Simulation summary

crystal & space group & method & calculated smallest direct gap [eV] & observed \\
\hline
In$_{2}$O$_{3}$ & #60 & MS-PBEl & 1.265 & In2O3 (cubic, Ia-3): band gap 2.8 eV (direct) \\